DFT results

r2SCAN+rVV10 run on uzonite (tetraarsenic pentasulfide) finished: density = 3.36 g/cm^3, ΔE vs. competing phases = 9 meV/atom, energy of cohesion = 3.23 eV per atom [experiment: density = 3.41 g/cm³ (uzonite, from X-ray cell)]